{"formula": "BaAgSb", "sg": "P-6m2", "xc": "r2SCAN+rVV10 shifted to the HSE06 gap", "ordinary index n_o at 589 nm (E ⊥ c)": 5.58, "refractive index along the c axis at 589 nm": 4.20}
{"formula": "Y3CrSe6", "sg": "Pnnm", "xc": "r2SCAN shifted to the HSE06 gap", "a-axis refractive index at 589 nm": 3.36, "RI at 589 nm (along b)": 3.49, "refractive index along the c axis at 589 nm": 3.53}